{"compound": "orthorhombic Ca3InP3", "space_group": "Pnma, No. 62", "method": "r2SCAN", "max. polar LO freq. [1/cm]": 338}
{"compound": "Ba2Cu2S3", "space_group": "C2/m", "method": "HSE06", "electronic contribution to the dielectric constant": 5.28, "refractive index n": 2.30, "birefringence": 0.276, "sub-bandgap reflectance": 0.155, "electronic polarizability [Å³ per formula unit]": 24.9}
{"compound": "tetragonal Hf2Zn", "space_group": "I4/mmm, No. 139", "method": "r2SCAN", "plasma frequency [eV]": 4.3, "root-mean-square Fermi velocity [×10⁶ m/s]": 0.46, "D(EF) including both spins [per eV per atom]": 0.66, "EPC constant λ": 0.47, "λtr": 0.50, "phonon energy at which the cumulative transport electron-phonon coupling reaches half its total [meV]": 12}
{"compound": "hexagonal La3MnAlS7", "space_group": "P6_3, No. 173", "method": "r2SCAN", "remark": "without LO-TO splitting", "highest optical phonon frequency at Γ [1/cm]": 479}
{"compound": "Sr3MgGe2O8", "space_group": "C2/c", "system": "at 300 K", "method": "r2SCAN", "phonon frequency at which cumulative κ_lat reaches 50% of the total [1/cm]": 57, "phonon frequency at which cumulative κ_lat reaches 90% of the total [1/cm]": 319}
{"compound": "orthorhombic ZnSn2O5", "space_group": "Cmcm, No. 63", "method": "r2SCAN", "max. polar LO freq. [1/cm]": 748}
{"compound": "3R-ZrCl2", "system": "temp. 600 K", "method": "r2SCAN+rVV10", "frequency at which the normalised accumulated lattice thermal conductivity for 100 nm crystallites reaches 50% [1/cm]": 101, "frequency at which the normalised accumulated lattice thermal conductivity for 100 nm crystallites reaches 90% [1/cm]": 154}
{"compound": "tetragonal MgCd3Te4", "space_group": "I-42m, No. 121", "system": "hole carriers", "method": "HSE06 + spin-orbit coupling", "largest ratio of power factor to scattering time at 300 K [×10¹⁰ W/(m K² s)]": 6.3, "largest ratio of power factor to scattering time at 600 K [×10¹⁰ W/(m K² s)]": 18, "largest ratio of power factor to scattering time at 900 K [×10¹⁰ W/(m K² s)]": 34}
{"compound": "Cd2Ru2O7", "space_group": "Fd-3m", "method": "r2SCAN", "root-mean-square displacement of Cd along one axis at 0 K [Å]": 0.040, "root-mean-square displacement of Ru along one axis at 0 K [Å]": 0.030, "root-mean-square displacement of O along one axis at 0 K [Å]": 0.058}
{"compound": "trigonal Mg4Sb2O9", "space_group": "P-3c1, No. 165", "system": "temp. 600 K", "method": "r2SCAN", "lattice heat conductivity [W/mK]": 5.1, "lattice thermal conductivity without isotope scattering [W/mK]": 5.2, "κ_lat (grain size 100 nm) [W/mK]": 3.8, "lattice thermal diffusivity αL [mm²/s]": 1.5, "heat capacity at constant volume (Cv) [MJ/(m³ K)]": 3.52, "Cv-weighted anharmonic phonon linewidth as % of frequency": 2.7}
{"compound": "monoclinic Y5Si4", "space_group": "P2_1/c, No. 14", "method": "r2SCAN", "root-mean-square displacement of Y along one axis at 0 K [Å]": 0.040, "root-mean-square displacement of Si along one axis at 0 K [Å]": 0.053}
{"compound": "orthorhombic AuInGeS3", "space_group": "Cmcm, No. 63", "method": "r2SCAN", "formation energy per atom [eV per atom]": -0.39}